First-principles data

[PBEsol] BeHgZn2Te4 [Pm], +4.5% biaxial strain in the (001) plane: cell length a = 7.364 Å, cell length b = 4.460 Å, cell length c = 7.181 Å, crystallographic density D_x = 5.991 g/cm³, average nearest-neighbor distance ⟨d_NN⟩ = 2.597 Å, shortest Hg nearest-neighbour distance = 2.798 Å
[PBEsol] ScTe3, 2D sheet: electronic DOS in a window of about ±0.2 eV centered on the Fermi energy = 0.354 states/eV per atom
[GW (G0W0 from PBE)] WMoO4 [P-6m2]: computed band gap = 1.02 eV
[PBE+D3(BJ)] Zn4AsI5 [I4/mmm, tetragonal]: formation energy = -0.39 eV/atom
[PBE+D3(BJ)] In3Ga2PAs4 [R3m, rhombohedral]: V/N = 26.0 A^3/atom
[MACE-MPA-0 (machine-learned potential)] GaAlNAs [Pmm2, orthorhombic] (remark: doubtful: it relaxed to a cell whose proportions differ from the given one's by over 8%): formation energy = -0.44 eV/atom
[r2SCAN] Cu3Sn4O12 [Im-3, cubic]: cell length a = 7.599 Å, crystallographic density D_x = 6.489 g/cm³, average nearest-neighbor distance ⟨d_NN⟩ = 1.918 Å
[PBEsol] In4BP3Sb2 [Cm] (remark: without LO-TO splitting): highest-frequency Γ mode without LO–TO splitting = 633 cm-1
[PBEsol] CoCuAl4O8 [F-43m, cubic]: total magnetic moment per atom = 0.29 Bohr magnetons per atom
[RPBE] Ge11Sn [Cm, monoclinic]: computed band gap = 0.00 eV
[r2SCAN] L10 FePd [P4/mmm, tetragonal], pressurized to 2.5 GPa: V/N = 13.5 A^3/atom
[MACE-MPA-0 (machine-learned potential)] CoNi3Si8 [C2/m, monoclinic], shear strain of +3.6% between the [010] and [100] directions: E(ε) − E(0) = 2.552 meV atom⁻¹, shear stress component = 1.706 GPa